1. CrNbCN in P3m1, fixed NbWCN cell: WC+SOC (remark: doubtful) calculated energy gap 0.00 eV
2. ordered RuCl₀.₅Br₂.₅ in Amm2: HSE06 calculated energy gap 0.00 eV
3. Si3C2Sn in P3m1, at 4 GPa: r²SCAN+rVV10 calculated energy gap 0.00 eV
4. ordered InP₀.₅As₀.₅ in P4̄m2, +4.5% [001] uniaxial strain, lateral dimensions fixed: HSE06 calculated energy gap 0.57 eV
5. Si₅C₃Ge₂ in I4̄m2, (001) in-plane biaxial strain of -3%: PBEsol calculated energy gap 0.00 eV
6. InSrGe in Pnma: revPBE calculated energy gap 0.00 eV
7. Al₆GaBN₈ in P4̄2m: PBE0@PBE calculated energy gap 5.17 eV
8. wadsleyite (Mg2SiO4) in Imma, +1% uniaxial strain along [001]: HSE06@PBE calculated energy gap 6.59 eV [observed: unstrained Mg2SiO4 (forsterite, Pnma): band gap 8.4 eV (single crystal)]
9. La₂MgS₄ in Fd3̄m, at 1.5 GPa: PBEsol calculated energy gap 1.50 eV
10. CuCo in Cmmm: TPSS calculated energy gap 0.00 eV
11. cubic BiK₃: HSE06+D3(BJ) calculated energy gap 0.68 eV
12. TiHfPb₂O₆ in Pmm2: r²SCANh calculated energy gap 3.50 eV
13. BiTlSeTe in R3m, (0001) in-plane biaxial strain of -2%: r²SCAN calculated energy gap 0.54 eV
14. TiTa5Al6 in P2/m, at 12 GPa: r²SCAN calculated energy gap 0.00 eV
15. Sn2SbIn in Fm-3m: PBE calculated energy gap 0.00 eV
16. SnSi₂C₃ in P6₃mc: HSE06@PBE calculated energy gap 1.89 eV